DFT results

PbB2S2OF2 in Cm / rVV10 (remark: doubtful: the cell and its end members may not have kept one structure) / mixing energy relative to PbB₂O₃F₂ and PbB₂S₃F₂ in the P31m structure 52.34 meV atom⁻¹